Simulation summary

Calculations on a freestanding sheet of gamma-H4IN (1 layer thick) with LDA yield a directionally averaged hole effective mass (harmonic mean) of 4.030 m_0.
With HSE06, we obtain for a neutral Nb-on-Ti antisite (next to 6 Nb and 8 Ti) in TiNb in I4/mmm (32-atom cell) a density of states N(E) averaged over approximately EF ± 0.4 eV of 1.264 states/eV per atom.
With MACE-MPA-0 (machine-learned potential), we obtain for Sc replacing Ta in Ta-Rh-Co compound TaRhCo4 in F-43m, No. 216 (1/4 substitution) a substitutional energy of -0.08 eV.
With r²SCAN+D3(BJ)+SOC, we obtain for a (001)-oriented surface of hafnium zirconium carbide (HfZr2C3) in I4/mmm, No. 139 (13.9 Å thick) a work function Φ of 3.94 eV.
With r²SCAN, we obtain for a (100)-oriented surface of W-Co-Pt compound W2CoPt in I4/mmm, No. 139 (9.4 Å thick) an average nearest-neighbor distance of 2.606 angstrom, a slab thickness d between the centres of the outermost atoms of 7.458 angstrom and a minimum distance between any two atoms of 2.568 angstrom.
With r²SCAN+D4, we obtain for barium magnesium oxide (BaMgO2) in P4/nmm, No. 129 (remark: doubtful) a directionally averaged hole effective mass (harmonic mean) of 1.547 m_0.
Calculations on P replacing Zn in zinc telluride (ZnTe) (1/16 substitution) with r²SCAN yield a unit-cell parameter a of 6.138 angstrom and a change in cell volume per atom of 1.218 %.
Calculations on Cd12Hg4PS15 in Imm2, No. 44 with TM (remark: doubtful) yield a largest on-site spin moment of 0.080 Bohr magnetons.